cubic Sc2O3 (Ia-3), N replacing O, μ_tot(q = +4) = 1 μB, μ_tot(q = +3) = 2 μB, q = +3 in a metastable atomic configuration by HSE06 + one-dimensional multiphonon theory (remark: it has rearranged away from the named sites; one charge is never the lowest (negative U); a lower electronic state was found; from an extrapolated curve; other routes probably dominate; such values missed their lab check badly, and real capture can be far faster) → electron-capture cross section of the +4 charge state at 300 K, direct multiphonon process 4.1e-17 cm², electron-capture cross section of the +4 charge state at 150 K, direct multiphonon process 2.4e-17 cm², electron-capture cross section of the +4 charge state at 450 K, direct multiphonon process 1e-16 cm², direct multiphonon electron capture coefficient at 300 K for the defect in charge state +4 4.6e-10 cm³/s, E_a of the electron capture cross section around 300 K, defect initially in charge state +4 0.05 eV
ZnSe, Ge replacing Zn, N↑ − N↓ equivalent to 1 μB at q = +1 and 0 μB at q = 0 by HISS + one-dimensional multiphonon theory with HSE06 coupling (remark: from an extrapolated curve; other routes probably dominate; such values missed their lab check badly, and real capture can be far faster) → electron-capture cross section of the +1 charge state at 300 K, direct multiphonon process 1.7e-17 cm²
Ge, Tc on a lattice site, N↑ − N↓ equivalent to 1 μB at q = 0 and 0 μB at q = -1 by r2SCAN + one-dimensional multiphonon theory with HSE06 coupling (remark: one charge would lose its carrier to a band; other routes probably dominate; such values missed their lab check badly, and real capture can be far faster) → hole-capture cross section of the -1 charge state at 300 K, direct multiphonon process 7.9e-23 cm²
diamond cubic Si (Fd-3m), Sn on Si's site next to interstitial Ni, net spin 1 μB at charge +1 and 0 μB at charge 0 by DD-r2SCAN + one-dimensional multiphonon theory with HSE06 coupling (remark: the pair isn't bound at some charges; from an extrapolated curve; such values missed their lab check badly, and real capture can be far faster) → hole-capture cross section of the 0 charge state at 300 K, direct multiphonon process 1.6e-14 cm²